compound & system & theory & remark & core-level W 4f7/2 binding energy (from the Fermi level, calibrated to one measured line) [eV] & core-level W 4f7/2 binding-energy shift (relative to the substrate's own line) [eV] \\
\hline
pristine W(110) & surface W atom (bonded to H and 10 W; level with the adsorbate-free surface's top heavy atom; one of 2 alike) beside reacted Ti(NMe2)4 (split into C8H23N4Ti (on W) and H (on W)), θ = 0.88 nm⁻² & PBEsol ΔSCF on r2SCAN+rVV10 geometries & its lab check passed, but had no case like this; other products may be lower & 31.13 & -0.26 \\